Computed values

Task: estimate the PET-OMAD-S+D3(BJ) (machine-learned potential) result for Hg₂ZnSTe₂ (No. 119).
Answer: stiffness matrix element C44 19.98 GPa, Hill-averaged Poisson ratio 0.375, longitudinal sound speed in the polycrystalline material 3.149 km s⁻¹, transverse wave speed cT in a polycrystalline solid 1.410 km s⁻¹ and Debye temperature from elastic wave velocities 155.7 K

Task: estimate the r2SCAN result for AgIn₂PTe₂ (No. 119).
Answer: stiffness matrix element C44 22.25 GPa, Hill-averaged Poisson ratio 0.337, longitudinal sound speed in the polycrystalline material 3.641 km s⁻¹, transverse wave speed cT in a polycrystalline solid 1.804 km s⁻¹ and Debye temperature from elastic wave velocities 191.9 K

Task: estimate the PBEsol result for CdHg₃Se₂Te₂ (No. 160).
Answer: stiffness matrix element C44 12.16 GPa, Hill-averaged Poisson ratio 0.362, longitudinal sound speed in the polycrystalline material 2.941 km s⁻¹, transverse wave speed cT in a polycrystalline solid 1.368 km s⁻¹ and Debye temperature from elastic wave velocities 145.2 K

Q: What does PET-OMat-S (machine-learned potential) give for intermetallic YSc₂Ir₃ (No. 123)?
A: The stiffness matrix element C44 is 67.05 GPa, the Hill-averaged Poisson ratio is 0.319, the longitudinal sound speed in the polycrystalline material is 4.442 km s⁻¹, the transverse wave speed cT in a polycrystalline solid is 2.291 km s⁻¹ and the Debye temperature from elastic wave velocities is 291.8 K.

Task: estimate the MACE-MPA-0 (machine-learned potential) result for Fe5AlSi4 (P4/mmm).
Answer: stiffness matrix element C44 154.2 GPa, Hill-averaged Poisson ratio 0.285, longitudinal sound speed in the polycrystalline material 8.571 km s⁻¹, transverse wave speed cT in a polycrystalline solid 4.703 km s⁻¹ and Debye temperature from elastic wave velocities 714.2 K

Task: estimate the PET-OMat-S (machine-learned potential) result for Nb₂VSi₂ (niobium vanadium silicide) (No. 127).
Answer: stiffness matrix element C44 135.4 GPa, Hill-averaged Poisson ratio 0.254, longitudinal sound speed in the polycrystalline material 7.230 km s⁻¹, transverse wave speed cT in a polycrystalline solid 4.150 km s⁻¹ and Debye temperature from elastic wave velocities 554.0 K

Q: What does MEAM (force field) give for intermetallic Mn₃Ni (No. 194)?
A: The stiffness matrix element C44 is 43.75 GPa, the Hill-averaged Poisson ratio is 0.355, the longitudinal sound speed in the polycrystalline material is 5.220 km s⁻¹, the transverse wave speed cT in a polycrystalline solid is 2.472 km s⁻¹ and the Debye temperature from elastic wave velocities is 360.7 K.

Q: What does MACE-MPA-0 (machine-learned potential) give for intermetallic RhCo₃ (No. 123)?
A: The stiffness matrix element C44 is 142.4 GPa, the Hill-averaged Poisson ratio is 0.288, the longitudinal sound speed in the polycrystalline material is 6.012 km s⁻¹, the transverse wave speed cT in a polycrystalline solid is 3.281 km s⁻¹ and the Debye temperature from elastic wave velocities is 476.7 K.

Task: estimate the GFN1-xTB (tight binding) result for 3R-WSe₂ (No. 160) (remark: doubtful: it relaxed to a cell whose proportions differ from the given one's by over 8%).
Answer: stiffness matrix element C44 18.20 GPa and Hill-averaged Poisson ratio 0.206

Q: What does PBEsol give for AgAlSe₂ (silver aluminum selenide) (No. 115)?
A: The stiffness matrix element C44 is 22.41 GPa, the Hill-averaged Poisson ratio is 0.369, the longitudinal sound speed in the polycrystalline material is 4.130 km s⁻¹, the transverse wave speed cT in a polycrystalline solid is 1.880 km s⁻¹ and the Debye temperature from elastic wave velocities is 218.4 K.

Task: estimate the EAM (force field) result for Ta3W3Mo (R3m).
Answer: stiffness matrix element C44 101.3 GPa, Hill-averaged Poisson ratio 0.310, longitudinal sound speed in the polycrystalline material 4.818 km s⁻¹, transverse wave speed cT in a polycrystalline solid 2.526 km s⁻¹ and Debye temperature from elastic wave velocities 329.7 K

Q: What does EAM (force field) give for intermetallic Ni₈Cu (No. 139)?
A: The stiffness matrix element C44 is 121.8 GPa, the Hill-averaged Poisson ratio is 0.292, the longitudinal sound speed in the polycrystalline material is 5.673 km s⁻¹, the transverse wave speed cT in a polycrystalline solid is 3.076 km s⁻¹ and the Debye temperature from elastic wave velocities is 459.4 K.

Q: What does Stillinger-Weber (force field) give for Cd2HgSSe2 (P3m1)?
A: The stiffness matrix element C44 is 26.59 GPa, the Hill-averaged Poisson ratio is 0.278, the longitudinal sound speed in the polycrystalline material is 3.870 km s⁻¹, the transverse wave speed cT in a polycrystalline solid is 2.147 km s⁻¹ and the Debye temperature from elastic wave velocities is 237.8 K.

Q: What does SevenNet-0 (machine-learned potential) give for Ti4MoC5 (R-3m)?
A: The stiffness matrix element C44 is 155.6 GPa and the Hill-averaged Poisson ratio is 0.296.

Q: What does PET-OMAD-S (machine-learned potential) give for InAl₄P₃Sb₂ (No. 160)?
A: The stiffness matrix element C44 is 25.66 GPa, the Hill-averaged Poisson ratio is 0.304, the Vickers hardness (empirical model) is 4.338 GPa, the longitudinal sound speed in the polycrystalline material is 5.204 km s⁻¹, the transverse wave speed cT in a polycrystalline solid is 2.761 km s⁻¹ and the Debye temperature from elastic wave velocities is 315.7 K.

Task: estimate the PET-MAD-S 1.6 (machine-learned potential) result for KHBr₂ (No. 140).
Answer: stiffness matrix element C44 5.92 GPa, Hill-averaged Poisson ratio 0.256, longitudinal sound speed in the polycrystalline material 2.846 km s⁻¹, transverse wave speed cT in a polycrystalline solid 1.629 km s⁻¹ and Debye temperature from elastic wave velocities 178.1 K

Q: What does MACE-MPA-0 (machine-learned potential) give for Zr₂Ni₄GaSb (zirconium nickel gallium antimonide) (No. 164)?
A: The stiffness matrix element C44 is 73.26 GPa, the Hill-averaged Poisson ratio is 0.300, the longitudinal sound speed in the polycrystalline material is 5.537 km s⁻¹, the transverse wave speed cT in a polycrystalline solid is 2.962 km s⁻¹ and the Debye temperature from elastic wave velocities is 396.1 K.

Task: estimate the PET-OMAD-S (machine-learned potential) result for intermetallic Y₈Al (No. 139).
Answer: stiffness matrix element C44 35.06 GPa, Hill-averaged Poisson ratio 0.246, longitudinal sound speed in the polycrystalline material 3.970 km s⁻¹, transverse wave speed cT in a polycrystalline solid 2.305 km s⁻¹ and Debye temperature from elastic wave velocities 248.2 K

Task: estimate the MACE-MPA-0 (machine-learned potential) result for Cs₃PtO₄ (cesium platinum oxide) (No. 139).
Answer: stiffness matrix element C44 5.91 GPa, Hill-averaged Poisson ratio 0.339, longitudinal sound speed in the polycrystalline material 2.958 km s⁻¹, transverse wave speed cT in a polycrystalline solid 1.459 km s⁻¹ and Debye temperature from elastic wave velocities 168.1 K

Task: estimate the PBEsol result for KInH (R-3m).
Answer: stiffness matrix element C44 9.19 GPa, Hill-averaged Poisson ratio 0.235, longitudinal sound speed in the polycrystalline material 3.316 km s⁻¹, transverse wave speed cT in a polycrystalline solid 1.951 km s⁻¹ and Debye temperature from elastic wave velocities 218.2 K

Q: What does SevenNet-0+D3(BJ) (machine-learned potential) give for YHBrI (No. 164)?
A: The stiffness matrix element C44 is 3.70 GPa and the Hill-averaged Poisson ratio is 0.303.

Task: estimate the PET-OMAD-S (machine-learned potential) result for intermetallic Ti₂Al₃ (No. 139).
Answer: stiffness matrix element C44 29.50 GPa and Hill-averaged Poisson ratio 0.322

Task: estimate the PET-OMAD-S (machine-learned potential) result for intermetallic Ca₂RhAl (No. 160).
Answer: stiffness matrix element C44 9.41 GPa, Hill-averaged Poisson ratio 0.331, longitudinal sound speed in the polycrystalline material 3.940 km s⁻¹, transverse wave speed cT in a polycrystalline solid 1.980 km s⁻¹ and Debye temperature from elastic wave velocities 216.7 K

Q: What does PET-OMat-S (machine-learned potential) give for Ti₂MnF₉ (titanium manganese fluoride) (No. 164)?
A: The stiffness matrix element C44 is 58.88 GPa and the Hill-averaged Poisson ratio is 0.315.

Q: What does MACE-MPA-0 (machine-learned potential) give for Zr2PtPdGa2 (P-6m2)?
A: The stiffness matrix element C44 is 43.68 GPa, the Hill-averaged Poisson ratio is 0.329, the longitudinal sound speed in the polycrystalline material is 4.489 km s⁻¹, the transverse wave speed cT in a polycrystalline solid is 2.268 km s⁻¹ and the Debye temperature from elastic wave velocities is 292.0 K.

Q: What does PET-OMat-S (machine-learned potential) give for intermetallic Mg₃Ir₂PtIn₃ (No. 189)?
A: The stiffness matrix element C44 is 37.42 GPa, the Hill-averaged Poisson ratio is 0.340, the longitudinal sound speed in the polycrystalline material is 3.783 km s⁻¹, the transverse wave speed cT in a polycrystalline solid is 1.865 km s⁻¹ and the Debye temperature from elastic wave velocities is 236.5 K.

Q: What does PET-MAD-S 1.6 (machine-learned potential) give for KNaHg2Br6 (R-3)?
A: The stiffness matrix element C44 is 2.75 GPa, the Hill-averaged Poisson ratio is 0.349, the longitudinal sound speed in the polycrystalline material is 1.869 km s⁻¹, the transverse wave speed cT in a polycrystalline solid is 0.899 km s⁻¹ and the Debye temperature from elastic wave velocities is 91.29 K.

Q: What does PBEsol give for hedyphane (Ca₂Pb₃As₃O₁₂Cl)?
A: The stiffness matrix element C44 is 28.45 GPa, the Hill-averaged Poisson ratio is 0.303, the longitudinal sound speed in the polycrystalline material is 4.149 km s⁻¹, the transverse wave speed cT in a polycrystalline solid is 2.204 km s⁻¹ and the Debye temperature from elastic wave velocities is 296.1 K.

Task: estimate the PBEsol result for Rb₂AsOF₅ (No. 107).
Answer: stiffness matrix element C44 8.18 GPa, Hill-averaged Poisson ratio 0.315, longitudinal sound speed in the polycrystalline material 2.789 km s⁻¹, transverse wave speed cT in a polycrystalline solid 1.450 km s⁻¹ and Debye temperature from elastic wave velocities 186.3 K

Q: What does PET-OMat-S (machine-learned potential) give for intermetallic RuCoCu₂ (No. 123)?
A: The stiffness matrix element C44 is 96.22 GPa, the Hill-averaged Poisson ratio is 0.352, the longitudinal sound speed in the polycrystalline material is 5.205 km s⁻¹, the transverse wave speed cT in a polycrystalline solid is 2.488 km s⁻¹ and the Debye temperature from elastic wave velocities is 360.9 K.

Task: estimate the MACE-MPA-0 (machine-learned potential) result for FePd2Ni5 (I4/mmm).
Answer: stiffness matrix element C44 121.0 GPa, Hill-averaged Poisson ratio 0.309, longitudinal sound speed in the polycrystalline material 5.712 km s⁻¹, transverse wave speed cT in a polycrystalline solid 3.004 km s⁻¹ and Debye temperature from elastic wave velocities 433.4 K

Task: estimate the EAM (force field) result for intermetallic ZrNi₂Cu (No. 139).
Answer: stiffness matrix element C44 71.76 GPa, Hill-averaged Poisson ratio 0.364, longitudinal sound speed in the polycrystalline material 4.495 km s⁻¹, transverse wave speed cT in a polycrystalline solid 2.078 km s⁻¹ and Debye temperature from elastic wave velocities 295.3 K